DFT results

Nb2MoGa2 (1 0 1) [P4/mbm], thickness t = 6.2 Å
functional: GGA-PBEsol
E_vac − EF: 4.0 eV

Cs2Sr2AsBi [P4mm], neutral As vacancy, 24-atom simulation cell
functional: r2SCAN+D3(BJ)
total spin magnetic moment of the cell: 1 μ_B
highest spin moment of any atom: 0.053 μ_B

Hf2Pd2Au [Cmcm]
functional: HSE06
density of electronic states g(E) within roughly 0.2 eV on either side of the Fermi level: 0.400 states/eV per atom

AgP2F12, two-dimensional (2D) nanosheet
functional: r²SCAN
remark: doubtful: the average over energy may be far from the value at the Fermi level itself, and can even change the other way
density of electronic states g(E) within roughly 0.4 eV on either side of the Fermi level: 0.192 states/eV per atom